We ran vdW-DF-C09 on Mg2ScPd3 [P4/mmm] and found that its heat of formation is -0.80 eV per atom.
When Sn2Sc2Te5 [#164] is calculated with LDA (remark: doubtful: it includes the strain energy of another functional's geometry), the heat of formation is -0.73 eV per atom.
We ran SevenNet-0 (machine-learned potential) on BaPdPO6 [P312] and found that its heat of formation is -1.60 eV per atom.
When BaMnAlIn2 [#123] is calculated with PET-OMat-S (machine-learned potential), the heat of formation is -0.16 eV per atom.